MgCa3F8 [Pm-3m] / DFT-PBE / static dielectric constant ε0: 11.9
AgCo [P-6m2] / optB86b-vdW (remark: doubtful: it includes the strain energy of another functional's geometry) / formation energy: 0.46 eV/atom
Sb2BiBrI2 [P2_1], neutral bismuth antisite on the bromine site, 36-atom cell, from the pure elements / optB88-vdW (remark: doubtful: it includes the strain energy of another functional's geometry) / formation enthalpy: 0.86 eV
WSiC2 [R3m], (11-20) surface, 7.7 Å film / rev-vdW-DF2 (remark: doubtful: it includes the strain energy of another functional's geometry) / E_surf: 2.30 J m-2